According to r2SCAN, K3BAs2 [C2/c, #15] has a density of 2.48 g cm⁻³, a decomposition energy (negative if stable) of -27 meV atom⁻¹ and an atomisation energy per atom of 2.92 eV per atom. In experiments on K3BAs2 (C2/c), the density is 2.468 g/cm³ (monoclinic, calculated from X-ray cell).
At the PBEsol level, YFe2Si2 [I4/mmm, #139] shows a density of 5.89 g cm⁻³, a decomposition energy (negative if stable) of -57 meV atom⁻¹ and a DOS at the Fermi level of 0.88 per eV per atom.
According to r2SCAN, Ta6Fe16Ge7 [Fm-3m, #225] has a density of 10.71 g cm⁻³, a decomposition energy (negative if stable) of 106 meV atom⁻¹, an atomisation energy per atom of 5.24 eV per atom and a DOS at the Fermi level of 0.61 per eV per atom.
According to r2SCAN, Ga3SiCN3 [P3m1, #156] has a density of 5.47 g cm⁻³, a decomposition energy (negative if stable) of 75 meV atom⁻¹ and an atomisation energy per atom of 4.97 eV per atom.